amorphous InGaZnO₄ with a surface OH density of 6.9 nm⁻², surface Ga atom (bonded to 5 O; 4.4 Å below the adsorbate-free surface's top heavy atom) beside reacted SiH2I2 (split into SiH2 (on O), I (on Zn) and I (on In)), coverage 0.86 per nm² by HSE06 ΔSCF on r2SCAN+rVV10 geometries (remark: its lab check passed, but had no case like this; one small patch, and a learned potential made the glass; the surface is metastable, as it has a lower form; other products may be lower) -> Ga 2p3/2 BE shift from the substrate signal 0.27 eV
clean GaN(101̄0), surface Ga atom (bonded to 3 N, and to O of the adsorbate; 0.1 Å above the adsorbate-free surface's top heavy atom) beside reacted EtOH (split into C2H5O (on Ga) and H (on N)), coverage 1.01 per nm² by HSE06 ΔSCF on r2SCAN+rVV10 geometries (remark: its lab check passed, but had no case like this; other products may be lower) -> Ga 2p3/2 BE shift from the substrate signal 0.21 eV
pristine p(2×2)-reconstructed Ge(100) with buckled dimers, Ga atom (in C2H6Ga; bonded to 2 C, and to Ge of the surface) of reacted GaMe3 (split into C2H6Ga (on Ge) and CH3 (on Ge)), coverage 0.78 per nm² by HSE06 ΔSCF on r2SCAN+rVV10 geometries (remark: not checked against measurements; other products may be lower) -> Ga 2p3/2 binding energy minus that of Ga bonded to 3 C in gaseous trimethylgallium -1.36 eV
clean (110) surface of molybdenum, Ga atom (in C4H10Ga; bonded to 2 C, and to 4 Mo of the surface) of reacted GaEt3 (split into C4H10Ga (on Mo) and C2H5 (on Mo)), coverage 0.89 per nm² by r2SCAN ΔSCF on r2SCAN+rVV10 geometries (remark: not checked against measurements; other products may be lower) -> core-level Ga 2p3/2 binding-energy shift (relative to Ga bonded to 3 C in gaseous GaEt3, after adding the adsorbate-free surface's work function) -2.14 eV, initial-state part of the Ga 2p3/2 shift (relative to Ga bonded to 3 C in gaseous GaEt3, after adding the adsorbate-free surface's work function) 1.05 eV, final-state (screening) part of the Ga 2p3/2 shift (relative to Ga bonded to 3 C in gaseous GaEt3, after adding the adsorbate-free surface's work function) -3.19 eV
bare β-Ga2O3(010), surface Ga atom (bonded to 3 O, and to S of the adsorbate; level with the adsorbate-free surface's top heavy atom; one of 2 alike) beside reacted EtSH (split into C2H5S (on Ga) and H (on O)), coverage 0.73 per nm² by r2SCAN ΔSCF on r2SCAN+rVV10 geometries (remark: its lab check passed, but had no case like this; the surface is metastable, as it has a lower form; other products may be lower) -> Ga 2p3/2 BE shift from the substrate signal -0.17 eV, initial-state Ga 2p3/2 chemical shift referenced to the substrate signal 0.07 eV, final-state relaxation term in BE(Ga 2p3/2) − BE(substrate Ga 2p3/2) -0.24 eV
clean α-Al₂O₃(0001), Ga atom (in C4H10Ga; bonded to 2 C, and to 2 O of the surface) of reacted GaEt3 (split into C4H10Ga (on Al and O) and C2H5 (on Al)), coverage 0.73 per nm² by r2SCAN ΔSCF on r2SCAN+rVV10 geometries (remark: not checked against measurements; other products may be lower) -> core-level Ga 2p3/2 binding-energy shift (relative to Ga bonded to 3 C in gaseous GaEt3) 0.30 eV, initial-state part of the Ga 2p3/2 shift (relative to Ga bonded to 3 C in gaseous GaEt3) 1.02 eV, final-state (screening) part of the Ga 2p3/2 shift (relative to Ga bonded to 3 C in gaseous GaEt3) -0.72 eV
pristine p(2×2)-reconstructed Si(100) with buckled dimers, Ga atom (bonded to 3 C, and to Si of the surface) of intact adsorbed GaEt3, coverage 0.85 per nm² by PBEsol ΔSCF on r2SCAN+rVV10 geometries (remark: not checked against measurements; at best metastable, as a reacted form is lower) -> core-level Ga 2p3/2 binding-energy shift (relative to Ga bonded to 3 C in gaseous GaEt3) -2.30 eV
(111)-oriented TiN with O on every N site of the next growth layer and H attached to one of every three such O atoms, Ga atom (bonded to 3 C, and to O of the surface) of intact adsorbed GaEt3, coverage 1.08 per nm² by PBEsol ΔSCF on r2SCAN+rVV10 geometries (remark: not checked against measurements; an idealized termination; the hole is probably overscreened in this small cell) -> core-level Ga 2p3/2 binding-energy shift (relative to Ga bonded to 3 C in gaseous GaEt3, after adding the adsorbate-free surface's work function) -2.63 eV
clean GaAs(110), surface Ga atom (bonded to 3 As, and to O of the adsorbate; 0.5 Å below the adsorbate-free surface's top heavy atom) beside intact adsorbed EtOH, coverage 0.74 per nm² by HSE06 ΔSCF on r2SCAN+rVV10 geometries (remark: its lab check passed, but had no case like this) -> Ga 2p3/2 BE shift from the substrate signal 0.19 eV
amorphous SiO₂ with a surface OH density of 4.1 nm⁻², Ga atom (in C2H5Ga; bonded to C, and to 2 O of the surface) of the adsorbed product of the step O-H* + O-GaEt2* → (O)2GaEt* + C2H6 (earlier: GaEt3 binds at O-H and loses Et as C2H6), coverage 0.69 per nm² by PBEsol ΔSCF on r2SCAN+rVV10 geometries (remark: not checked against measurements; one small patch, and a learned potential made the glass; the surface is metastable, as it has a lower form; the product may have lower forms) -> core-level Ga 2p3/2 binding-energy shift (relative to Ga bonded to 3 C in gaseous GaEt3) 1.47 eV
β-Si₃N₄ (0001) facet functionalized with NH₂ at 6.0/nm² and NH at 6.0/nm², Ga atom (bonded to 3 C, and to N of the surface) of intact adsorbed GaEt3, coverage 0.67 per nm² by r2SCAN ΔSCF on r2SCAN+rVV10 geometries (remark: not checked against measurements) -> core-level Ga 2p3/2 binding-energy shift (relative to Ga bonded to 3 C in gaseous GaEt3) -2.93 eV, initial-state part of the Ga 2p3/2 shift (relative to Ga bonded to 3 C in gaseous GaEt3) -1.88 eV, final-state (screening) part of the Ga 2p3/2 shift (relative to Ga bonded to 3 C in gaseous GaEt3) -1.05 eV
clean GaP(110), surface Ga atom (bonded to 3 P; 0.6 Å below the surface's top heavy atom; one of 6 alike) by HSE06 ΔSCF on r2SCAN+rVV10 geometries -> Ga 2p3/2 BE shift from the substrate signal 0.34 eV
gaseous tris(diethylamido)gallium (Ga(NEt2)3), Ga atom (bonded to 3 N), isolated molecule by PBEsol ΔSCF on r2SCAN+rVV10 geometries (remark: its lab check passed, but lacked some of these elements) -> Ga 2p3/2 binding energy minus that of Ga bonded to 3 C in gaseous trimethylgallium -0.80 eV
hydroxyl-terminated wurtzite ZnO(0001) with bridging OH at a surface density of 5.6 nm⁻², Ga atom (in C2H6Ga; bonded to 2 C, and to 2 O of the surface) of reacted GaMe3 (split into C2H6Ga (on O) and CH3 (on Zn)), coverage 0.92 per nm² by r2SCAN ΔSCF on r2SCAN+rVV10 geometries (remark: not checked against measurements; the slab has an unscreened polarization field; other products may be lower) -> Ga 2p3/2 binding energy minus that of Ga bonded to 3 C in gaseous trimethylgallium -2.78 eV, initial-state part of the Ga 2p3/2 shift (relative to Ga bonded to 3 C in gaseous GaMe3) -1.76 eV, final-state (screening) part of the Ga 2p3/2 shift (relative to Ga bonded to 3 C in gaseous GaMe3) -1.02 eV
bare NiSi (010) substrate (Pnma axes, b < a, c), Ga atom (bonded to 3 C, and to 2 Ni of the surface) of intact adsorbed GaMe3, coverage 0.89 per nm² by PBEsol ΔSCF on r2SCAN+rVV10 geometries (remark: not checked against measurements; the thin slab distorts; the surface is metastable, as it has a lower form; at best metastable, as a reacted form is lower) -> core-level Ga 2p3/2 binding-energy shift (relative to Ga bonded to 3 C in gaseous GaMe3, after adding the adsorbate-free surface's work function) -2.21 eV